Computed values

cesium manganese tribromide(10-10) (space group P63/mmc, hexagonal), 6.5-Å-thick slab by PBEsol+SOC (remark: not the ground state) → magnetic moment 1.00 μB/atom